Calculated properties

HSE run on tetragonal ordered Mg0.25Zn0.75Se (space group I-42m, tetragonal) finished: net magnetic moment = 0.0 μB/atom
r²SCAN run on tetragonal ordered Hg0.75Zn0.25Se (space group I-42m, tetragonal) finished: density = 7.38 g/cm³, energy above competing phases = 11 meV/atom, cohesive energy = 2.02 eV/atom, states at Fermi level = 0.00 per eV per atom
r2SCAN+D4 run on rhombohedral Bi3AsTe6 (space group R3m, rhombohedral) finished: volume = 34 Å³/atom
r²SCAN run on tetragonal CaMg8Hg7Zn16S32(110) slab (space group P-42m, tetragonal) finished: surface energy = 0.5 J/m2
r²SCAN run on NiRh3 (space group P63/mmc), (10-11) surface finished: surface energy = 2.4 J/m2
r2SCAN+U run on cubic MnHfF6 (space group Fm-3m, cubic) finished: net magnetic moment = 0.0 μB/atom
r²SCAN run on rhombohedral YBiO3(01-12) slab (space group R3c, rhombohedral) finished: surface energy = 0.8 J/m2
r²SCAN run on NbNiGe (space group Pnma) finished: density = 8.78 g/cm³, energy above competing phases = -99 meV/atom, cohesive energy = 5.52 eV/atom, states at Fermi level = 0.55 per eV per atom
r²SCAN run on ZrTa2AlC2 (space group P63/mmc) finished: shear modulus = 149 GPa, Young's modulus = 360 GPa
r²SCAN run on orthorhombic ZrCrSi(102) slab (space group Pnma, orthorhombic) finished: surface energy = 2.2 J/m2
r²SCAN run on CrAs (space group P63/mmc), (20-23) surface finished: work function = 4.7 eV
r2SCAN+rVV10 run on PtS (space group P42/m), (101) surface finished: surface energy = 1.4 J/m2